Computed values

[HSE06 at r2SCAN's lattice] c-boron nitride, boron interstitial (Bᵢ), C2v-symmetric defect, net charge 0: d(B–N) at the defect = 1.274 angstrom